{"compound": "bare (0001)-oriented slab of hexagonal La2O3", "system": "surface O atom (bonded to 6 La; 2.1 Å below the surface's top heavy atom; one of 9 alike)", "method": "PBEsol ΔSCF on r2SCAN+rVV10 geometries", "remark": "its lab check passed, but had no case like this; a little less sure, as it converged slowly", "EB(O 1s) (E_vac = 0, calibrated to one experimental line) [eV]": 533.18}